At the HSE06@PBE level, Ga6P5As (P3m1, trigonal) shows a computed band gap of 1.99 eV.